[HSE] 4H-SiC (P63mc), Ti on Si's site next to interstitial C, 4H polytype, charge -1, spin 1/2, on the quasi-cubic site of Si, about Cs symmetry, nucleus: Ti with 5 C at 1.91 to 2.09 Å, part of the defect, 1.91 Å from the atom with the most spin: net spin on the atom (in its Voronoi cell) = 0.125 electrons, net s spin on the atom (in its PAW sphere) = 0.001 electrons, net p spin on the atom (in its PAW sphere) = 0.001 electrons, net d spin on the atom (in its PAW sphere) = 0.120 electrons
[HSE] zircon-type HfSiO4, boron–yttrium complex (B(Si)–Y(Hf)), charge -1, spin 1/2, about Cs symmetry, nucleus: Si with 4 O at 1.62 to 1.63 Å, 4.84 Å from the atom with the most spin: net spin on the atom (in its Voronoi cell) = 0.000 electrons
[r²SCAN on HSE06 geometries] zincblende Si0.5Ge0.5, zinc at the silicon position, an ordered alloy, charge -1, spin 1/2, about Cs symmetry, nucleus: Si with 4 Ge at 2.40 to 2.41 Å, 6.08 Å from the atom with the most spin (remark: probably depends on the cell's size): net spin on the atom (in its Voronoi cell) = 0.023 electrons
[DD-PBE0 on HSE06 geometries] β-Si3N4 (P63/m), silicon–titanium complex (Si(N)–Ti(Si)), charge 0, spin 1/2, on the N site with 3 Si at a mean 1.73 Å, about Cs symmetry, nucleus: Si with 3 N at 1.73 to 1.82 Å and 1 Ti at 2.32 Å, 2.32 Å from the atom with the most spin: net spin on the atom (in its Voronoi cell) = 0.023 electrons
[HSE] HfO2 (Pca21), yttrium–hydrogen complex (Y(Hf)–H(i)), charge +1, spin 1/2, about C1 symmetry, nucleus: Hf with 7 O at 2.03 to 2.31 Å, 4.53 Å from the atom with the most spin (remark: the electron may be partly the host's own): net spin on the atom (in its Voronoi cell) = 0.002 electrons, net p spin on the atom (in its PAW sphere) = 0.001 electrons, net d spin on the atom (in its PAW sphere) = -0.001 electrons
[HSE] Si-I, indium–chromium complex (In(Si)–Cr(i)), charge 0, spin 5/2, about C3v symmetry, nucleus: Cr with 9 Si at 2.50 to 2.81 Å and 1 In at 2.64 Å, part of the defect and with the most spin: net spin on the atom (in its Voronoi cell) = 4.016 electrons, net s spin on the atom (in its PAW sphere) = 0.034 electrons, net p spin on the atom (in its PAW sphere) = 0.038 electrons, net d spin on the atom (in its PAW sphere) = 3.748 electrons
[DD-PBE0 on HSE06 geometries] cubic Y2O3, hydrogen–hydrogen complex (H(i)–H(i)), charge -1, spin 1/2, about C3 symmetry, nucleus: Y with 6 O at 2.25 to 2.34 Å, 4.44 Å from the atom with the most spin, mean of 3 alike (remark: this charge is never the stable one): net spin on the atom (in its Voronoi cell) = 0.001 electrons
[HSE] quartz (SiO2) (P3221), carbon–potassium complex (C(O)–K(i)), charge +1, spin 1, about C1 symmetry, nucleus: Si with 3 O at 1.61 to 1.63 Å and 1 C at 1.82 Å, 1.82 Å from the atom with the most spin: net spin on the atom (in its Voronoi cell) = 0.037 electrons, net s spin on the atom (in its PAW sphere) = -0.007 electrons, net p spin on the atom (in its PAW sphere) = -0.006 electrons, net d spin on the atom (in its PAW sphere) = 0.016 electrons
[HSE] monoclinic ZrO2 (P21/c), Cl on O's site next to Ta on Zr's site, charge +1, spin 1/2, on the O site with 3 Zr at a mean 2.09 Å, about C1 symmetry, nucleus: Ta with 6 O at 2.03 to 2.20 Å and 1 Cl at 2.37 Å, part of the defect and with the most spin: net spin on the atom (in its Voronoi cell) = 0.638 electrons, net s spin on the atom (in its PAW sphere) = 0.078 electrons, net p spin on the atom (in its PAW sphere) = 0.002 electrons, net d spin on the atom (in its PAW sphere) = 0.624 electrons, net f spin on the atom (in its PAW sphere) = 0.001 electrons
[PBEsol on HSE06 geometries] rutile GeO2 (P42/mnm), copper at the germanium position, charge -2, spin 1/2, about C2h symmetry, nucleus: Cu with 6 O at 1.95 to 2.05 Å, part of the defect and with the most spin: net spin on the atom (in its Voronoi cell) = 0.704 electrons
[HSE] diamond-cubic Ge (Fd-3m), bismuth–vacancy complex (Bi(Ge)–Va(Ge)), at the measured lattice, charge 0, spin 1/2, about Cs symmetry, nucleus: Ge with 4 Ge at 2.45 to 2.48 Å, 4.2 Å from the atom with the most spin, mean of 2 alike (remark: probably depends on the cell's size; sensitive to the k-mesh): net spin on the atom (in its Voronoi cell) = 0.022 electrons, net s spin on the atom (in its PAW sphere) = 0.001 electrons, net p spin on the atom (in its PAW sphere) = 0.013 electrons
[r²SCAN on HSE06 geometries] tetragonal SrTiO3 (I4/mcm), tungsten at the titanium position, charge +1, spin 1/2, about C1 symmetry, nucleus: W with 6 O at 1.88 to 1.97 Å, part of the defect and with the most spin (remark: some of the distortion may be the host's own): net spin on the atom (in its Voronoi cell) = 0.299 electrons
[HSE] cassiterite (SnO2), manganese at the tin position, charge +1, spin 2, about C2v symmetry, nucleus: Mn with 6 O at 1.85 to 2.05 Å, part of the defect and with the most spin: net spin on the atom (in its Voronoi cell) = 2.965 electrons, net s spin on the atom (in its PAW sphere) = 0.015 electrons, net p spin on the atom (in its PAW sphere) = 0.022 electrons, net d spin on the atom (in its PAW sphere) = 2.927 electrons
[DD-PBE0 on HSE06 geometries] InGaZnO4 (P2/m), manganese at the gallium position, Ga and Zn ordered in rows, charge -1, spin 5/2, about Cs symmetry, nucleus: Zn with 4 O at 1.93 to 2.01 Å, 3.33 Å from the atom with the most spin, mean of 2 alike: net spin on the atom (in its Voronoi cell) = 0.004 electrons
[PBEsol on HSE06 geometries] h-BN (P63/mmc), silicon–silicon complex (Si(B)–Si(B)), at the measured lattice, charge +1, spin 1/2, about C1 symmetry, nucleus: Si with 4 N at 1.65 to 1.93 Å, part of the defect, 2.81 Å from the atom with the most spin: net spin on the atom (in its Voronoi cell) = 0.006 electrons
[r²SCAN on HSE06 geometries] ordered Hf0.5Zr0.5O2 (Pc), silver at the hafnium position, polar orthorhombic phase, Hf and Zr in alternate (001) planes, charge 0, spin 1/2, about C1 symmetry, nucleus: Hf with 8 O at 2.04 to 2.69 Å, 2.69 Å from the atom with the most spin: net spin on the atom (in its Voronoi cell) = -0.008 electrons